Simulation summary

formula, symmetry, system, functional, remark, isotropic component of the ¹⁷⁷Hf hyperfine tensor [MHz], dipolar ¹⁷⁷Hf hyperfine coupling constant T (A∥ = a_iso + 2T) [MHz]
HfO2, Pca21, "Sr on Hf's site next to Ta on Hf's site, charge -2, spin 1/2, about C1 symmetry, nucleus: Hf with 7 O at 2.04 to 2.26 Å, 3.46 Å from the atom with the most spin", r2SCAN on HSE06 geometries, hardly checked against measurements for such a metal; the electron may be partly the host's own; the isotropic part lacks core polarization, 8.67, 0.33
HfZrO4, Pc, "Y on Hf's site, polar orthorhombic phase, Hf and Zr in alternate (001) planes, charge 0, spin 1/2, about C1 symmetry, nucleus: Hf with 7 O at 2.02 to 2.22 Å, 2.21 Å from the atom with the most spin", r2SCAN on HSE06 geometries, "a lower, rearranged state exists; the defect's images may have set the spin's place; the isotropic part lacks core polarization", -20.3, -0.66